Calculated properties

bare amorphous Al2O3, surface Al atom (bonded to 5 O; 2.4 Å below the adsorbate-free surface's top heavy atom) beside reacted acetylacetone (enol) (split into C5H7O2 (on Al) and H (on O)), coverage 0.90 per nm² by r2SCAN ΔSCF on r2SCAN+rVV10 geometries (remark: one small patch, and a learned potential made the glass; other products may be lower) -> aluminum 2p3/2 core-electron binding energy shift (ΔCEBE) from the same level in the substrate 0.04 eV, Al 2p3/2 XPS shift due to initial-state effects, measured from the substrate's own peak -0.04 eV, relaxation contribution to the Al 2p3/2 chemical shift with respect to the substrate peak 0.08 eV
am-SiO2 with a surface OH concentration of 4.1 per nm², Al atom (in C4H10AlO; bonded to O and C, and to 2 O of the surface) of the adsorbed product of the step O-H* + AlMe2(OiPr) → O-AlMe(OiPr)* + CH4, adsorbed at an areal density of 0.69/nm² by HSE06 ΔSCF on r2SCAN+rVV10 geometries (remark: not checked against measurements; one small patch, and a learned potential made the glass; the surface is metastable, as it has a lower form; the product may have lower forms) -> Al 2p3/2 core-level shift relative to Al bonded to O and 2 C in gas-phase AlMe2(OiPr) 0.17 eV